According to DFT (PBEsol), InGa2BN4 in Cm (at 10 GPa) has a mean electron effective mass of 0.23 electron masses.

At the DFT-LDA level, geikielite (magnesium titanium trioxide) in R-3, no. 148 shows a calculated smallest direct gap of 3.481 eV. In experiments on it, the band gap is 3.7 eV (geikielite).

At the SevenNet-0 (machine-learned potential) level, rhombohedral bismuth iron oxide in R3c, no. 161 ((0001) plane strained biaxially by +0.75%) shows an energy relative to the unstrained cell of 0.973 meV/atom and a mean in-plane stress, positive in tension of 1.598 GPa.

According to rSCAN, TiSi2C2Sn in P3m1, no. 156 has a calculated band gap of 0.00 eV.

At the DFT (PBE) level, Pb2ZnS2Se in P3m1, no. 156 shows a mean electron effective mass of 0.27 electron masses.

According to GLLB-SC, BaSi6N8 in Imm2, no. 44 ((100) plane strained biaxially by +1%) has a hole mass (harmonic mean over directions) of 2.074 m_e.

At the r²SCAN+rVV10 level, 1T-chromium ditelluride (keeping the RhTe2 lattice) shows a density of states at the Fermi level of 0.549 states/eV per atom, a mean Fermi velocity of 5.801 10⁵ m/s, a spin polarisation near the Fermi level of 6.43 % and a largest spin moment on one atom of 3.121 μB.

According to PET-OMat-S (machine-learned potential), LiMgPtSn in F-43m, no. 216 has a lowest optical phonon at the zone centre (negative if imaginary) of 112.8 cm⁻¹.

At the DFT (PBE) level, TaW2MoS8 in P3m1 (remark: doubtful: it includes the strain energy of another functional's geometry) shows a formation energy of -0.92 eV per atom.

According to DFT (PBEsol), IrPtGe2 in Pmn21, no. 31 (at p = 9 GPa) has a volume of 15.1 Å³ per atom.

According to DFT (PBEsol), BAl3As4 in Amm2, no. 38 ((100) plane strained biaxially by +3%) has a lattice constant a of 3.787 Å, a lattice constant b of 7.980 Å, a lattice constant c of 11.34 Å, a density of 3.793 g/cm³, a mean distance to the nearest neighbour of 2.312 Å and a shortest distance from B to its first shell of neighbours of 2.200 Å.

At the DFT (PBE) level, ordered HgS0.5Te0.5 in Cm, no. 8 shows a volume of 31.7 Å³ per atom.

At the r2SCAN meta-GGA level, TiIrCo2 in P4/mmm shows a calculated band gap of 0.00 eV.

At the SevenNet-l3i5 (machine-learned potential) level, an isolated sheet of Hf2ZrTi2S10 (uniaxial strain of -1% in the sheet plane, transverse to the shortest primitive vector) shows an energy relative to the unstrained cell of 0.752 meV/atom and a uniaxial stress, positive in tension of -0.660 N/m.

According to AM05, Cu3GaN in Pm-3m, no. 221 has a density of states within about 0.2 eV of the Fermi level of 0.363 states/eV per atom.

According to AM05, Nb4AlN5 in C2/m (-3% biaxial strain in the (100) plane) has a calculated band gap of 0.00 eV.

According to r2SCAN meta-GGA, GaGeInO4 in R3m, no. 160 (remark: without LO-TO splitting) has a highest zone-center phonon frequency of 707 cm⁻¹.

At the optB88-vdW level, W2Mo2SeTe7 in P3m1, no. 156 ((0001) plane strained biaxially by -2%) shows a calculated smallest direct gap of 0.657 eV.

According to PET-OMat-S (machine-learned potential), In2GaAlSb4 in Cm, no. 8 (remark: without LO-TO splitting) has a highest zone-center phonon frequency of 291 cm⁻¹.

According to PBE+D3(BJ), Pb2SiGeN4 in P3m1 (+1% biaxial strain in the (0001) plane) has a lattice constant a of 3.213 Å, a lattice constant c of 14.36 Å, a density of 7.386 g/cm³, a mean distance to the nearest neighbour of 1.939 Å, a shortest distance from Pb to its first shell of neighbours of 2.264 Å and a longest distance from Pb to its first shell of neighbours of 2.267 Å.

At the PET-OMat-S (machine-learned potential) level, VGeO4 in I41md, no. 109 shows a volume of 10.0 Å³ per atom.

According to PBE+U, Gd3Ni3Zn in Cmcm, no. 63 has a largest spin moment on one atom of 6.980 μB.

At the rigid-ion Morse (force field) level, Ba3ZrSn2O9 in P-3m1, no. 164 shows a volume of 14.3 Å³ per atom.

According to PET-MAD-S 1.6 (machine-learned potential), HfZrTiN3 in P3m1 has a lowest optical phonon at the zone centre (negative if imaginary) of 115.3 cm⁻¹.